{"formula": "pristine W(110)", "case": "reaction Mo(NMe2)4 → Mo(NMe2)3* + NMe2* (Mo(NMe2)4 = tetrakis(dimethylamido)molybdenum), 1.13 nm² surface unit cell, gas-phase pressure of 10 Pa", "xc": "transition-state theory on optB88-vdW//r2SCAN+rVV10", "remark": "r2SCAN+rVV10 missed its lab check on sticking probabilities; a higher saddle may lie on the way; a lower, reacted state exists; other bonds change too", "log10 of the reverse rate constant in s⁻¹ (250 °C)": 4.0, "log10 of the reaction probability per collision (250 °C)": 0.0}